Simulation summary

Crystal	Symmetry	Case	Theory	Result
D022 MoNi3	-	-	PBEsol	density of states within about 0.2 eV of the Fermi level 0.750 states/eV per atom; mean Fermi velocity 3.082 10⁵ m/s; shear modulus (Hill average) 107.5 GPa; Young's modulus (Hill average) 283.3 GPa; elastic constant C11 350.3 GPa; elastic constant C12 229.2 GPa
Fe2P-type Pd2Ge	-	+3% biaxial (0001) strain at constant perpendicular cell length	r2SCAN	density of states within about 0.2 eV of the Fermi level 0.249 states/eV per atom; energy relative to the unstrained cell 29.33 meV/atom; mean in-plane stress, positive in tension 9.590 GPa
orthorhombic Ti3Zn2In	#65	-	WC	density of states within about 0.2 eV of the Fermi level 1.091 states/eV per atom; spin polarisation near the Fermi level -2.16 %; largest spin moment on one atom 0.114 μB
rhombohedral CaYSe2	#166	-	r²SCAN+SOC	density of states within about 0.2 eV of the Fermi level 0.364 states/eV per atom; mean Fermi velocity 6.343 10⁵ m/s